At the RPBE//rev-vdW-DF2 level, the reaction CH3NH* → CH3* + NH* on Al-terminated NiAl(100) (remark: not checked against measurements) shows a ΔE of reaction with adsorbates at infinite separation of -0.36 eV.
According to rev-vdW-DF2 on r²SCAN+rVV10 geometries, the reaction Si-O + H2S → Si-SH + H-O of one molecule with one Si-O bond in porous organosilicate glass (SiCOH) with two methyl groups to three Si (modelled as Si27C18O45H54) (at one 1.61 Å bond picked for a low transition state, with the attacked Si bonded to 4 O, and the leaving O to 2 Si at an angle of 146° to the bond) (remark: the same calculation in r2SCAN+rVV10 missed its lab check on reaction energies; the glass is a bond-switching model) has an energy of reaction from the separated gas molecule and glass, negative when energetically favored of 0.59 eV.
According to r²SCAN+rVV10, the reaction O-H* + O-Zr(NMe2)3* → (O)2Zr(NMe2)2* + HNMe2 (later ligand exchange; following O-H* + Zr(NMe2)4 → O-Zr(NMe2)3* + HNMe2; the grafted Zr is bonded to two O of the surface) on monoclinic HfO2(-111) ALD starting surface with 2.3 terminal hydroxyls and 2.3 bridging hydroxyls (OH) per nm² (1.31 nm² surface cell) (remark: not checked against measurements; other bonds change too) has a net reaction energy to the desorbed, separated products of 2.00 eV, a surface reaction energy excluding product desorption of 0.46 eV and an E_des of the gaseous product of 1.54 eV.
At the RPBE//rev-vdW-DF2 level, the reaction Hf(CH3O)(MeCp)2* → Hf(MeCp)2* + CH3O* on Si-terminated HfSi(210) (axes b < c < a) (remark: this method puts whole depositions too far uphill) shows a ΔE of reaction with adsorbates at infinite separation of 0.83 eV.
According to r²SCAN+rVV10//rev-vdW-DF2, the reaction Al(Me-amd)(CH3)* → Al(Me-amd)* + CH3* on Al/Cu-terminated η2-CuAl(001) (axes b < c < a) (Me-amd: N,N'-dimethylacetamidinate) (remark: this method puts whole depositions too far uphill) has a ΔE of reaction with adsorbates at infinite separation of 0.93 eV.
According to rev-vdW-DF2//r²SCAN+rVV10, the ligand transfer F* + Al(C2H5)3 → C2H5* + AlF(C2H5)2, which hands C2H5 to a top Al atom (originally bonded to 3 O and 3 F) on fluorinated α-Al2O3(0001), with 15.3 F per nm² (1.37 nm² cell) (remark: not checked against measurements; a surface atom is also pulled from its site) has a reaction energy to the adsorbed products, referenced to the separated reactants, excluding desorption of 0.12 eV.
According to RPBE//rev-vdW-DF2, the reaction Zr(CH3O)(MeCp)2(CH3)* → Zr(cyclo[C(CH2)CHCHCHCH])(CH3O)(MeCp)(CH3)* + H* on Al-terminated D023-ZrAl3(110) (remark: this method puts whole depositions too far uphill) has a ΔE of reaction with adsorbates at infinite separation of 0.18 eV.
At the r²SCAN+rVV10//rev-vdW-DF2 level, SiIOC(CH3)(CHC(CH3)(O))(a) → acac(a) + SiI(a) on CoSi2 (110) with Co/Si termination (acac: acetylacetonate) (remark: not checked against measurements) shows a ΔE of reaction with adsorbates at infinite separation of -0.28 eV.